When an isolated neutral Rh–Lu atom pair (lowest electronic state found, classical scattering by the repulsive part of the potential, by centre-of-mass energy) is calculated with scalar-relativistic ωB97M-V (remark: not checked against measurements), the elastic momentum-transfer cross section Qm at 100 eV is 4.65 Å², the elastic momentum-transfer cross section Qm at 300 eV is 3.15 Å², the elastic momentum-transfer cross section Qm at 1000 eV is 1.89 Å² and the elastic momentum-transfer cross section Qm at 3000 eV is 1.07 Å².

We ran scalar-relativistic PBE0 on an isolated neutral Sn–Re atom pair (lowest electronic state found, classical scattering by the repulsive part of the potential, by centre-of-mass energy) (remark: not checked against measurements) and found that its elastic momentum-transfer cross section Qm at 100 eV is 5.61 Å², its elastic momentum-transfer cross section Qm at 300 eV is 3.62 Å², its elastic momentum-transfer cross section Qm at 1000 eV is 2.08 Å² and its elastic momentum-transfer cross section Qm at 3000 eV is 1.18 Å².

We ran scalar-relativistic ωB97M-V on an isolated pair of neutral Ti and Au atoms (lowest electronic state found, classical scattering by the repulsive part of the potential, by centre-of-mass energy) (remark: not checked against measurements) and found that its elastic momentum-transfer cross section Qm at 100 eV is 4.35 Å², its elastic momentum-transfer cross section Qm at 300 eV is 2.77 Å², its elastic momentum-transfer cross section Qm at 1000 eV is 1.57 Å² and its elastic momentum-transfer cross section Qm at 3000 eV is 0.843 Å².

When an isolated pair of neutral C and Ba atoms (lowest electronic state found, classical scattering by the repulsive part of the potential, by centre-of-mass energy) is calculated with scalar-relativistic LDA (remark: not checked against measurements), the elastic momentum-transfer cross section Qm at 100 eV is 2.97 Å², the elastic momentum-transfer cross section Qm at 300 eV is 1.71 Å², the elastic momentum-transfer cross section Qm at 1000 eV is 0.802 Å² and the elastic momentum-transfer cross section Qm at 3000 eV is 0.351 Å².

When an isolated neutral Fe–Ru atom pair (lowest electronic state found, classical scattering by the repulsive part of the potential, by centre-of-mass energy) is calculated with scalar-relativistic LDA (remark: not checked against measurements), the elastic momentum-transfer cross section Qm at 100 eV is 3.55 Å², the elastic momentum-transfer cross section Qm at 300 eV is 2.34 Å², the elastic momentum-transfer cross section Qm at 1000 eV is 1.36 Å² and the elastic momentum-transfer cross section Qm at 3000 eV is 0.728 Å².

When an isolated pair of neutral Nb and Ru atoms (lowest electronic state found, classical scattering by the repulsive part of the potential, by centre-of-mass energy) is calculated with scalar-relativistic r²SCAN (remark: not checked against measurements), the elastic momentum-transfer cross section Qm at 100 eV is 4.35 Å², the elastic momentum-transfer cross section Qm at 300 eV is 2.96 Å², the elastic momentum-transfer cross section Qm at 1000 eV is 1.75 Å² and the elastic momentum-transfer cross section Qm at 3000 eV is 0.929 Å².

When an isolated neutral B–Ne atom pair (lowest electronic state found, classical scattering by the repulsive part of the potential, by centre-of-mass energy) is calculated with scalar-relativistic ωB97M-V (remark: not checked against measurements), the elastic momentum-transfer cross section Qm at 100 eV is 1.28 Å², the elastic momentum-transfer cross section Qm at 300 eV is 0.671 Å², the elastic momentum-transfer cross section Qm at 1000 eV is 0.246 Å² and the elastic momentum-transfer cross section Qm at 3000 eV is 0.0793 Å².

When an isolated pair of neutral S and Ru atoms (lowest electronic state found, classical scattering by the repulsive part of the potential, by centre-of-mass energy) is calculated with scalar-relativistic ωB97M-V (remark: not checked against measurements), the elastic momentum-transfer cross section Qm at 100 eV is 3.64 Å², the elastic momentum-transfer cross section Qm at 300 eV is 2.32 Å², the elastic momentum-transfer cross section Qm at 1000 eV is 1.20 Å² and the elastic momentum-transfer cross section Qm at 3000 eV is 0.581 Å².

We ran scalar-relativistic ωB97M-V on an isolated pair of neutral As and Sb atoms (lowest electronic state found, classical scattering by the repulsive part of the potential, by centre-of-mass energy) (remark: not checked against measurements) and found that its elastic momentum-transfer cross section Qm at 100 eV is 4.75 Å², its elastic momentum-transfer cross section Qm at 300 eV is 3.03 Å², its elastic momentum-transfer cross section Qm at 1000 eV is 1.70 Å² and its elastic momentum-transfer cross section Qm at 3000 eV is 0.885 Å².

When an isolated neutral H–Pb atom pair (lowest electronic state found, classical scattering by the repulsive part of the potential, by centre-of-mass energy) is calculated with scalar-relativistic MP2 (remark: not checked against measurements), the elastic momentum-transfer cross section Qm at 100 eV is 1.29 Å², the elastic momentum-transfer cross section Qm at 300 eV is 0.634 Å², the elastic momentum-transfer cross section Qm at 1000 eV is 0.246 Å² and the elastic momentum-transfer cross section Qm at 3000 eV is 0.0896 Å².

We ran scalar-relativistic PBE0 on an isolated pair of neutral Ru and Hg atoms (lowest electronic state found, classical scattering by the repulsive part of the potential, by centre-of-mass energy) (remark: not checked against measurements) and found that its elastic momentum-transfer cross section Qm at 100 eV is 5.48 Å², its elastic momentum-transfer cross section Qm at 300 eV is 3.54 Å², its elastic momentum-transfer cross section Qm at 1000 eV is 2.07 Å² and its elastic momentum-transfer cross section Qm at 3000 eV is 1.17 Å².

We ran scalar-relativistic MP2 on an isolated neutral Mg–Pt atom pair (lowest electronic state found, classical scattering by the repulsive part of the potential, by centre-of-mass energy) (remark: not checked against measurements; less sure, as one determinant describes the pair poorly) and found that its elastic momentum-transfer cross section Qm at 100 eV is 3.85 Å² and its elastic momentum-transfer cross section Qm at 300 eV is 2.35 Å².

When an isolated pair of neutral Na and Sn atoms (lowest electronic state found, classical scattering by the repulsive part of the potential, by centre-of-mass energy) is calculated with scalar-relativistic LDA (remark: not checked against measurements), the elastic momentum-transfer cross section Qm at 100 eV is 3.57 Å², the elastic momentum-transfer cross section Qm at 300 eV is 2.16 Å², the elastic momentum-transfer cross section Qm at 1000 eV is 1.05 Å² and the elastic momentum-transfer cross section Qm at 3000 eV is 0.500 Å².

When an isolated pair of neutral Ru and Ba atoms (lowest electronic state found, classical scattering by the repulsive part of the potential, by centre-of-mass energy) is calculated with scalar-relativistic CCSD(T) (remark: not checked against measurements; less sure, as one determinant describes the pair poorly), the elastic momentum-transfer cross section Qm at 1000 eV is 1.99 Å² and the elastic momentum-transfer cross section Qm at 3000 eV is 1.08 Å².

We ran scalar-relativistic MP2 on an isolated neutral V–Cd atom pair (lowest electronic state found, classical scattering by the repulsive part of the potential, by centre-of-mass energy) (remark: not checked against measurements) and found that its elastic momentum-transfer cross section Qm at 100 eV is 4.27 Å², its elastic momentum-transfer cross section Qm at 300 eV is 2.58 Å², its elastic momentum-transfer cross section Qm at 1000 eV is 1.40 Å² and its elastic momentum-transfer cross section Qm at 3000 eV is 0.731 Å².

When an isolated neutral F–Na atom pair (lowest electronic state found, classical scattering by the repulsive part of the potential, by centre-of-mass energy) is calculated with scalar-relativistic Hartree-Fock (remark: not checked against measurements), the elastic momentum-transfer cross section Qm at 100 eV is 1.92 Å², the elastic momentum-transfer cross section Qm at 300 eV is 0.935 Å², the elastic momentum-transfer cross section Qm at 1000 eV is 0.408 Å² and the elastic momentum-transfer cross section Qm at 3000 eV is 0.157 Å².